Simulation summary

1. Cs2La2SSe3 in P3m1: HSE06 atomic volume 35.3 Å³/atom
2. SnCSi in Imm2, no. 44, +2.4% (001) biaxial strain: HSE06 theoretical E_gap 0.00 eV
3. PtAl6 in C2/m: HSE06 incompressibility 106 GPa
4. BaYO2Cl in P4mm: r2SCAN average electron effective mass 0.48 m_0